Ca₂Al₃ [Fdd2, No. 43], (100)-oriented surface, 12.7 Å thin film / DFT (LDA) / work function 3.28 eV
Au₈InSn₂ [C2/m, No. 12], (001)-oriented surface, 19.3 Å thin film / hybrid DFT (HSE06) (remark: doubtful: the cells may differ in a second way, such as a distortion that only some of them made, so their differences needn't come from the stated change) / work function 4.52 eV
Ti3TaNb, (110) film, about 10 Å thick (on the ordered crystal's own axes), with Sc for the outermost Nb / DFT (PBEsol) / work function 3.39 eV
Hf4ZnGa [P4/mcc], (101) surface, 8.1 Å film / HSE03 / work function 3.70 eV
Ti₂Nb₃N₅ [C2/m, No. 12], (010)-oriented surface, 8.6 Å thin film / hybrid DFT (HSE06) / work function 2.64 eV
MoCu₄ [I4/mmm, No. 139], (110)-oriented surface, 7.2 Å thin film / hybrid DFT (HSE06) / work function 4.22 eV
ScZr₂Zn₆, (101̄0)-oriented slab, ~13 Å thick ({11-20} of the parent hexagonal lattice), outermost Zn replaced by In / DFT (r2SCAN) / work function 4.44 eV
La₈Al₂Ge [C2/m, No. 12], (001)-oriented surface, 20.1 Å thin film / HISS / work function 2.71 eV
FeRh₅Ga₄ [P4/mmm, No. 123], (101)-oriented surface, 11.7 Å thin film / hybrid DFT (HSE06) (remark: doubtful) / work function 3.91 eV
CdTe [Pmmn], (001) surface, 13.8 Å film / DFT (r2SCAN) / work function 4.53 eV [measured: CdTe (F-43m): work function = 5.7 eV]
HfPtZn [Cmcm], (100) surface, 6.5 Å film / DFT (PBEsol) / work function 4.57 eV
V₂O₃ [C2/m, No. 12], (100)-oriented surface, 9.9 Å thin film / DFT (PBEsol) / work function 5.05 eV [measured: V2O3 (R-3c): work function = 4.9 eV (average for clean surface)]
ScZr₄Cu [P4/mmm, No. 123], (110)-oriented surface, 8.9 Å thin film / vdW-DF3-opt1 / work function 3.79 eV
TaNbVW, (110) film, about 11 Å thick, with Hf for the outermost Nb / rev-vdW-DF2 / work function 4.74 eV
AuZn [P2₁3, No. 198], (001)-oriented surface, 10.0 Å thin film / HISS+SOC / work function 4.72 eV
TiTa [P4/nmm], (100) surface, 11.4 Å film / DFT (r2SCAN) / work function 3.55 eV
UNI [P4/nmm, No. 129], two-dimensional crystal, layer count 2 / r2SCAN+D3(BJ) (remark: doubtful) / work function 4.43 eV
HfCu2 [P6/mmm], (11-20) surface, 10.6 Å film / vdW-DF3-opt2 / work function 4.52 eV
RaMnSbF [P4/nmm], (100) surface, 9.0 Å film / DFT (r2SCAN) (remark: not the ground state) / work function 2.49 eV
Fe₄GaAl₅ [P4/mmm, No. 123], (110)-oriented surface, 8.2 Å thin film / DFT (PBEsol) / work function 4.53 eV
C40 TiSi2 [P6222], (11-20) surface, 3.9 Å film / HISS / work function 3.67 eV [measured: TiSi2 (Fddd): work function = 3.95 eV]
In₆GaBi₂ [C2/m, No. 12], (001)-oriented surface, 7.9 Å thin film / DFT (PBEsol) / work function 3.73 eV
MoCr3Rh4 [I4/mmm], (100) surface, 9.3 Å film / DFT (PBEsol) (remark: not the ground state; doubtful) / work function 4.68 eV
Hf₄VC₅ [I4/mmm, No. 139], (110)-oriented surface, 9.1 Å thin film / DFT (PBEsol) / work function 3.92 eV
Hf₂AlN MAX phase, (112̄0)-oriented surface, 7.9 Å thin film / hybrid DFT (HSE06) / work function 3.23 eV
Ba₃Sr [C2/m, No. 12], (100)-oriented surface, 9.2 Å thin film / r2SCAN+D3(BJ)+SOC / work function 2.33 eV
WMo₂Co₂ [I4mm, No. 107], (110)-oriented surface, 8.8 Å thin film / mBEEF (remark: doubtful) / work function 4.90 eV
PdCrO₄ [Cmmm, No. 65], (010)-oriented surface, 9.5 Å thin film / DFT (r2SCAN) / work function 6.53 eV
Hf2CuGe2 [C2/m], (100) surface, 8.9 Å film / r2SCAN+SOC / work function 4.11 eV
Co2AuSn4 [R-3m], (10-11) surface, 10.7 Å film / hybrid DFT (HSE06) / work function 4.42 eV
Zr₂Sn [P4/nmm, No. 129], (100)-oriented surface, 10.2 Å thin film / r2SCAN+rVV10 / work function 3.87 eV
Zr₄NiGa [I422, No. 97], (100)-oriented surface, 10.0 Å thin film / optB88-vdW / work function 2.84 eV